Computed values

| Crystal | System | Functional | Remark | Result |
|---|---|---|---|---|
| amorphous SiO2 surface with 4.1 fluorine atoms per square nanometer | etch step (*O)SiF3 + HF(g) + NH3(g) → *OH + NH3(g) + SiF4(g) (HF breaking the last Si-O back bond, with NH3 as the proton's relay; once the site has reacted with 2 HF), Si site with initial Si-F bond lengths of 1.56, 1.57 and 1.57 Å and Si-O of 1.60 Å, cleavage of the 1.60 Å bond, 1.45 nm² surface cell | rev-vdW-DF2//r2SCAN+rVV10 | r2SCAN+rVV10 missed its lab check on barriers; a barrierless path may exist; a higher saddle may lie on the way; a proton is already shared or passed in the adsorbed state; one patch of a glass that a learned potential made; one site of one small amorphous model; the saddle covers only a later part of the step; the surface is metastable, as it has a lower form | activation barrier (from the adsorbed state) 0.74 eV; overall barrier (largest rise from any state to a later one, desorption included) 1.34 eV |
| (0001) surface of β-Si3N4 covered with NH2 (6.0 nm⁻²) and NH (6.0 nm⁻²) | reaction N-H* + AlH3(NEtMe2) → N-AlH2(NEtMe2)* + H2 (first ligand exchange), cell area 1.50 nm² | HSE06-D3(BJ)//r2SCAN+rVV10 | r2SCAN+rVV10 missed its lab check on barriers | activation barrier (from the adsorbed state) 1.10 eV; transition-state energy (relative to the separated reactants) 0.18 eV; reverse barrier (from the adsorbed products) 1.06 eV |
| NH2/H-terminated Si(100)-(2×1) (one of each per dimer, all NH2 on the same side of the dimer row) | reaction N-H* + SiH2(NEt2)2 → N-SiH2(NEt2)* + HNEt2 (first ligand exchange), cell area 1.18 nm² | rev-vdW-DF2//r2SCAN+rVV10 | r2SCAN+rVV10 missed its lab check on barriers; a higher saddle may lie on the way; crowded by its periodic images | activation barrier (from the adsorbed state) 0.94 eV; transition-state energy (relative to the separated reactants) 0.27 eV; overall barrier (largest rise from any state to a later one, desorption included) 0.94 eV |
| Cl/Ge(001)-(2×1), Cl-covered everywhere but the reaction site | reaction Ge2H6(g) → Ge2H5* + H* (dissociative adsorption) at the two atoms of one dimer (bare Ge and bare Ge), 2.56 nm² supercell | HSE06-D3(BJ)//r2SCAN+rVV10 with a ωB97M-V cluster correction | r2SCAN+rVV10 missed its lab check on barriers | activation barrier (from the adsorbed state) 0.71 eV; transition-state energy (relative to the separated reactants) -0.20 eV; reverse barrier 1.85 eV |
| Si0.5Ge0.5(100) with an Si-OH and an Ge-H end to every dimer, on alternate sides of the row | etch step (*GeH)(*Si)2Si(OH) + HF(g) → (*GeH)(*Si)SiF(OH) + *SiH (HF breaking the Si-Si back bond), Si site with starting neighbours O 1.66 Å, Si 2.35 Å, Si 2.37 Å, Ge 2.47 Å, cell area 1.22 nm² | r2SCAN+rVV10 | this method missed its lab check on barriers; one random arrangement of the alloy | activation barrier (from the adsorbed state) 1.68 eV; transition-state energy (relative to the separated reactants) 0.98 eV; reverse barrier 2.04 eV |
| clean (111) surface of Pt | reaction NH3 → NH2* + H* (dissociative adsorption), 1.07 nm² supercell | r2SCAN+rVV10 | this method missed its lab check on barriers; its electronic state is in doubt | activation barrier (from the adsorbed state) 1.41 eV; transition-state energy (relative to the separated reactants) 0.10 eV; reverse barrier 0.18 eV |
| hydroxylated monoclinic-phase HfO2(-111) at 2.3 terminal plus 2.3 bridging OH per nm² | reaction O-H* + O-GaMe2* → (O)2GaMe* + CH4 (later ligand exchange; following O-H* + GaMe3 → O-GaMe2* + CH4; the grafted Ga is bonded to one O and one OH of the surface), cell area 1.31 nm² | r2SCAN+rVV10 | this method missed its lab check on barriers | activation barrier 1.65 eV; reverse barrier (from the adsorbed products) 1.27 eV |
| otherwise H-covered cubic SiC(001)-2×1 (3C polytype) | reaction B(CH3)3(g) → B(CH3)2* + CH3* (dissociative adsorption) at the two atoms of one dimer (bare Si and bare Si), 1.52 nm² supercell | HSE06-D3(BJ)//r2SCAN+rVV10 | r2SCAN+rVV10 missed its lab check on barriers; a lower path may exist | activation barrier (from the adsorbed state) 0.12 eV; transition-state energy (relative to the separated reactants) -0.61 eV; reverse barrier (from an intermediate) 2.32 eV; overall barrier (largest rise from any state to a later one) 0.12 eV |